{"compound": "•N≡Ga3 dangling bond with an added Cl, near the interface of Si3N4 on polar-face Al0.25Ga0.75N", "system": "d = 1.0 Å into Al0.25Ga0.75N, interface 2: N-polar Al0.25Ga0.75N(000-1)/Si3N4", "method": "HSE", "remark": "one site in one model; a metastable level; a lower structure may be missing; the passivant doesn't stay bonded at the defect; the defect moves or rebonds away from this site; this method missed its lab check", "transition level above valence band of Al0.25Ga0.75N (-1/-2) [eV]": 1.73}
{"compound": "monoclinic Ga2O3", "system": "lithium–tin complex (Li_Ga–Sn_Ga), charge +1, spin 1, on the Ga site with 4 O at a mean 1.84 Å and the Ga site with 6 O at a mean 2.00 Å, about Cs symmetry, nucleus: O with 2 Ga at 1.89 to 2.01 Å and 1 Li at 1.93 Å, with the most spin, mean of 2 alike", "method": "r2SCAN on HSE06 geometries", "remark": "in a test radical the isotropic part was over 25% off the all-electron value", "isotropic ¹⁷O hyperfine coupling a [MHz]": -50.5, "axial ¹⁷O hyperfine coupling b (A∥ = a + 2b) [MHz]": -57.9}
{"compound": "hydroxylated monoclinic HfO2(-111) surface (2.3 terminal OH/nm², 2.3 bridging OH/nm²)", "system": "N atom (bonded to 2 C and Sn, and to Hf of the surface; one of 2 alike) of intact adsorbed Sn(NMe2)4, surface coverage 0.76 nm⁻²", "method": "PBEsol ΔSCF on r2SCAN+rVV10 geometries", "remark": "its lab check passed, but had no case like this; at best metastable, as a reacted form is lower", "core-level N 1s binding energy (from the vacuum level of the adsorbate-free surface, calibrated to one measured line) [eV]": 403.33}
{"compound": "IrO2", "space_group": "P42/mnm", "system": "rutile-type structure, in shear on (010) along [001], other stresses relaxed", "method": "GGA-PBEsol", "true shear stress (at 21% shear strain) [GPa]": 24.0, "true shear stress (at 24.5% shear strain) [GPa]": 27.6, "true shear stress (at 28% shear strain) [GPa]": 30.5, "true shear stress (at 31.5% shear strain) [GPa]": 33.0, "true shear stress (at 35% shear strain) [GPa]": 34.7, "true shear stress (at 38.5% shear strain) [GPa]": 36.1}
{"compound": "threefold-coordinated Ge with two Si and one Ge neighbours and an unpaired dangling bond, near SiO2 on relaxed Si0.75Ge0.25(001)", "system": "1.4 Å into the Si0.75Ge0.25 from interface 1, total charge 0, reaction: Ge• + H2O → Ge-OH + H", "method": "LC-ωPBE", "remark": "one path at one site in one model; the bonds that change differ from those named; the released atom ends up bonded, not free; more than one step, with one saddle converged; the products have a lower arrangement; not checked against measurements", "reverse barrier [eV]": 1.22}
{"compound": "surface reaction CH2C(O)O(ads) + O(ads) → CHC(O)O(ads) + OH(ads) on Ir(100)", "method": "r2SCAN+rVV10//rev-vdW-DF2", "remark": "not checked against measurements", "reaction energy (each species adsorbed separately) [eV]": -0.24}
{"compound": "aqueous-phase Si–O bond cleavage by H2O in a Si(CH3)(OH)2-OSiH3 cluster model of low-k organosilicate glass", "system": "1 further explicit water, in pure water, direct path with no adduct", "method": "PBE0-D3(BJ)/SMD//B3LYP-D4", "remark": "this method missed its lab check", "Gibbs energy of the reactant complex relative to the separated reactants (25 °C) [kJ/mol]": 9.1, "Gibbs energy of the transition state relative to the separated reactants (Si-O forms, Si-O breaks and 2 H transfers, 25 °C) [kJ/mol]": 124.2, "Gibbs energy of the product complex relative to the separated reactants (25 °C) [kJ/mol]": 24.6}
{"compound": "cubic CoAl", "space_group": "Pm-3m", "system": "vacancies created by randomly removing Al atoms, 24% Al-site defects, equivalent to 11.8 in every 100 lattice sites, spins initialized ferromagnetically", "method": "r2SCAN on PBEsol geometries", "remark": "not fully relaxed; this functional tends to overestimate metals' moments", "density of states at the Fermi level [states/(eV atom)]": 0.48}
{"compound": "MoO2Cl2 over fluorinated c-Y2O3(111) (bixbyite, 9.3 F per nm²)", "system": "intact molecule, surface coverage 0.52 nm^-2", "method": "HSE06-D3//r2SCAN+rVV10", "remark": "not checked against measurements; one of several forms of this termination", "adsorption energy (negative if bound) [eV]": -2.25}
{"compound": "gas-phase ion-pair formation e⁻ + ScCl2(NMe2) → ScCl2⁻ + NMe2⁺ (rearranged) + e⁻", "method": "PBE0-D3(BJ)//ωB97X-D3(BJ)", "remark": "not checked against measurements", "thermochemical threshold energy at 0 K [eV]": 8.27}
{"compound": "protolytic elimination of C2H6 from Ga(C2H5)3 + PH3 to form Ga(C2H5)2(PH2) in the gas phase", "method": "transition-state theory with Eckart tunneling on PW6B95-D3(BJ)//ωB97X-D3(BJ)", "remark": "the same calculation in ωB97M-V missed its lab check on rates", "log10 of the rate constant in cm³ molecule⁻¹ s⁻¹ (100 °C, high-pressure limit)": -26.7, "log10 of the rate constant in cm³ molecule⁻¹ s⁻¹ (200 °C, high-pressure limit)": -24.0, "log10 of the rate constant in cm³ molecule⁻¹ s⁻¹ (300 °C, high-pressure limit)": -22.2, "log10 of the rate constant in cm³ molecule⁻¹ s⁻¹ (400 °C, high-pressure limit)": -20.8}
{"compound": "α-cristobalite SiO2(101) surface with 4.9 single silanol groups/nm²", "system": "reaction O-WF5* + glycol → O-WF4(OCH2CH2OH)* + HF (co-reactant's ligand exchange; following O-H* + WF6 → O-WF5* + HF; the grafted W is bonded to one O of the surface), computational cell spanning 1.63 nm^2", "method": "transition-state theory on HSE06-D3(BJ)//r2SCAN+rVV10 with a ωB97M-V cluster correction", "remark": "r2SCAN+rVV10 missed its lab check on barriers", "log10 of the rate of crossing the barrier in s⁻¹ (from the gas at 1 Torr, per free site, 200 °C)": -0.3, "log10 of the rate of crossing the barrier in s⁻¹ (from the gas at 1 Torr, per free site, 300 °C)": -0.7, "log10 of the rate of crossing the barrier in s⁻¹ (from the gas at 1 Torr, per free site, 400 °C)": -0.9, "log10 of the rate constant of crossing the barrier in s⁻¹ (from the adsorbed state, 100 °C)": -0.6, "log10 of the rate constant of crossing the barrier in s⁻¹ (from the adsorbed state, 200 °C)": 1.7, "log10 of the rate constant of crossing the barrier in s⁻¹ (from the adsorbed state, 300 °C)": 3.2}
{"compound": "tetragonal TaP", "space_group": "I41md", "system": "unsupported 0.57-nm-thick nanosheet with (001) faces, made, 4 atomic layers thick, inequivalent surfaces, Ta-terminated top covered by an ordered fluorine overlayer at 9 atoms nm⁻², T = 300 K, current ∥ the less conductive in-plane ⟨100⟩ axis", "method": "r²SCAN", "remark": "not checked against measurements", "ballistic conductance per width (Fermi level shifted by -0.2 eV) [G₀/nm]": 3.02, "ballistic conductance per width (Fermi level shifted by -0.1 eV) [G₀/nm]": 2.55, "ballistic conductance per width (Fermi level shifted by +0.1 eV) [G₀/nm]": 2.42, "ballistic conductance per width (Fermi level shifted by +0.2 eV) [G₀/nm]": 2.51}
{"compound": "gaseous Mo(SiCl2I)I3", "method": "ωB97M-V//ωB97X-D3(BJ)", "ground-state spin multiplicity": 3}
{"compound": "Rh(Me-amd)(CO)2 adsorbed on Rh(111) precovered with 5.1 C2H5 per nm²", "system": "1.57 nm² cell, Me-amd: N,N'-dimethylacetamidinate", "method": "rev-vdW-DF2", "remark": "a ligand is bound by another atom than usual", "shortest bond from adsorbate Rh to surface Rh [Å]": 2.71, "shortest bond from adsorbate C to surface Rh [Å]": 1.92, "longest Rh-N bond length within the adsorbate [Å]": 2.07, "longest C-N bond length within the adsorbate [Å]": 1.45, "longest Rh-C bond length within the adsorbate [Å]": 2.47, "C-C bond length within the adsorbate [Å]": 1.50}
{"compound": "O/Nb(100) (single adatom)", "method": "r2SCAN+rVV10", "remark": "not checked against measurements", "adsorption energy from the free atom (negative if bound) [eV]": -8.100}
{"compound": "B-Nb2O5", "space_group": "C2/c", "system": "rhenium atom occupying a niobium lattice site", "method": "DD-RSH-CAM", "remark": "spin-orbit coupling matters here, and is left out; less sure for a partly filled d or f shell; a charge may not be stable", "transition level above valence band (+2/+1) [eV]": 2.96, "transition level below conduction band (+2/+1) [eV]": 1.85, "transition level above valence band (+1/0) [eV]": 3.19, "transition level below conduction band (+1/0) [eV]": 1.62, "transition level above valence band (0/-1) [eV]": 3.25, "transition level below conduction band (0/-1) [eV]": 1.57}
{"compound": "SiF2/Pt(111)", "method": "r2SCAN+rVV10//rev-vdW-DF2", "remark": "the same calculation in rev-vdW-DF2 missed its lab check on binding energies", "harmonic free energy of adsorption at 10 Pa (200 °C) [eV]": -2.66, "harmonic free energy of adsorption at 10 Pa (300 °C) [eV]": -2.40, "harmonic free energy of adsorption at 10 Pa (400 °C) [eV]": -2.15}
{"compound": "surface reaction H2O* → OH* + H* over Ru(0001) in the presence of 2.5 adsorbed acac groups per nm²", "system": "1.59 nm² cell, acac: acetylacetonate", "method": "optB88-vdW//rev-vdW-DF2", "remark": "the same calculation in rev-vdW-DF2 missed its lab check on clean surfaces' barriers; any barrier to entering the layer is left out", "energy of the transition state relative to the gas-phase reactant [eV]": 0.05}
{"compound": "ZrO2", "space_group": "Pca21", "system": "Na on Zr's site", "method": "G₀W₀@r2SCAN + r2SCAN relaxation energies", "remark": "the host's gap may be too narrow; the carriers probably lie mostly on the host's atoms; a doubtful quasiparticle; not converged with the cell's size; not checked against measurements", "transition level above valence band (+1/-1) [eV]": 1.05}
{"compound": "orthorhombic TiSi", "space_group": "Pnma", "system": "yttrium diffusion via vacancies, replacing titanium, paired with a titanium vacancy, with b < c < a", "method": "r²SCAN", "magnetic moment of Y (at the transition state) [μB]": 0, "relaxation volume (at the transition state) [Å³]": 18.1, "shortest Y-Si distance (at the transition state) [Å]": 2.65, "shortest Y-Ti distance (at the transition state) [Å]": 3.20}
{"compound": "a free-standing (100) film of 6 cation layers cut from polar orthorhombic (Pca21) ZrO2", "system": "polar axis c, 1×2 cell, bare, doped with 2 Ga for Zr and 1 O vacancy per 51 Å² cell, dopants in the second cation layer", "method": "r2SCAN+rVV10", "remark": "this method missed its lab check; includes the doped film's leaving its phase; the doped film is only metastable with the dopants in the middle", "segregation energy from the film's middle (negative if favorable) [eV per Ga]": -0.608}
{"compound": "the aqueous oxidation of the Si-Ge bond of SiH(OH)2-GeH3 (a cluster model of SiGe) by H2O2 with NH3", "system": "3 further explicit waters, etchant at 1 mol/L, its parts already together, multistep oxidation", "method": "ωB97M-V/C-PCM//B3LYP-D4", "remark": "this method missed its lab check; ωB97M-V's barriers for Ge and SiGe are far above those from measured etch rates", "Gibbs energy barrier at 25 °C (largest rise from the reactants or any minimum reached first) [kJ/mol]": 51.5, "log10 of the Eyring rate per bond in s⁻¹ (25 °C, 1 mol/L of preassociated etchant)": 3.8}
{"compound": "aqueous Ge(OH)3-OGe(OH)3 + F⁻ reaction (Ge–O cleavage, GeO2 cluster model)", "system": "no extra explicit H2O, [etchant] = 1 M, associative mechanism", "method": "PBE0-D3(BJ)/SMD//B3LYP-D4", "remark": "this method missed its lab check; the vibrations don't confirm a saddle; with so few waters the separated reactants lie too high, so the etchant seems too reactive", "Gibbs energy of the second transition state relative to the separated reactants (Ge-O breaks, 25 °C) [kJ/mol]": -20.1}
{"compound": "wurtzite ZnO", "space_group": "P63mc", "system": "technetium atom occupying a zinc lattice site, charge +1, spin 2, about Cs symmetry, nucleus: O with 3 Zn at 2.02 to 2.04 Å and 1 Tc at 2.05 Å, 2.05 Å from the atom with the most spin", "method": "HSE", "isotropic ¹⁷O hyperfine coupling a [MHz]": -0.52, "axial ¹⁷O hyperfine coupling b (A∥ = a + 2b) [MHz]": 2.16, "quadrupole coupling eQVzz/h of ¹⁷O [MHz]": -1.43, "field-gradient asymmetry η": 0.20, "net spin on the atom (in its Voronoi cell) [electrons]": 0.101, "net p spin on the atom (in its PAW sphere) [electrons]": 0.041}
{"compound": "tetragonal Ti2N", "space_group": "P42/mnm", "system": "vanadium diffusion via vacancies, substitutional on the Ti site, paired with V_Ti", "method": "r²SCAN", "remark": "this method missed its lab check", "activation energy of diffusion at a fixed vacancy concentration [eV]": 2.58}
{"compound": "amorphous gallium zinc oxide with an atomic Ga:Zn ratio of 1:2", "system": "Zn atom (bonded to 4 O at 1.86 to 2.04 Å), undefected host, quenched structure no. 6", "method": "r2SCAN with semicore states", "remark": "such values missed their lab check; a learned potential made the glass", "quadrupole coupling C_Q of ⁶⁷Zn [MHz]": -24.8}
{"compound": "cubic AlAs", "system": "molybdenum atom occupying an aluminum lattice site", "method": "DD-RSH-CAM", "distance from the Mo atom to its nearest neighbour, As (charge +1) [Å]": 2.46, "displacement of the Mo atom from the lattice site (charge +1) [Å]": 0.09, "distance from the Mo atom to its nearest neighbour, As (charge 0) [Å]": 2.50, "displacement of the Mo atom from the lattice site (charge 0) [Å]": 0.06, "distance from the Mo atom to its nearest neighbour, As (charge -1) [Å]": 2.53, "displacement of the Mo atom from the lattice site (charge -1) [Å]": 0.00}
{"compound": "N2H4 adsorbed on Mo(110) precovered with 3.6 PF3 per nm²", "system": "1.12 nm² cell", "method": "r2SCAN+rVV10//rev-vdW-DF2", "remark": "the same calculation in rev-vdW-DF2 missed its lab check on clean surfaces", "adsorption energy (negative if bound) [eV]": -2.53, "change in adsorption energy from the clean surface (positive if weaker) [eV]": -0.66}
{"compound": "MoO2Cl2* + SiI3* → MoO2Cl* + SiClI3* on Si-terminated h-MoSi2(10-11)", "method": "harmonic transition-state theory on optB88-vdW//rev-vdW-DF2", "remark": "the same calculation in rev-vdW-DF2 missed its lab check on barriers; a lower path, on which other bonds change too, may exist", "log10 of the backward rate constant in s⁻¹ (300 °C, per site at unit coverages)": 1.3}
{"compound": "single Cs atom on free-standing monolayer 1H-WSe2 with a V_WSe3 vacancy complex (one W and three neighbouring Se, cut from the upper face)", "method": "RPBE on r2SCAN+rVV10 geometries", "remark": "the same calculation in r2SCAN+rVV10 missed its lab check", "binding energy (at its deepest site, against the free atom, positive if bound) [eV]": 2.09, "energy relative to an adatom on the pristine sheet (at its deepest site) [eV]": -1.47}
{"compound": "RuAl", "space_group": "Pm-3m", "system": "interstitial O next to a vacancy of Ru, in a hole beside the vacant site", "method": "LAK + defect scattering theory", "remark": "not checked against measurements", "residual resistivity in the dilute limit [μΩ cm per at.%]": 10.8}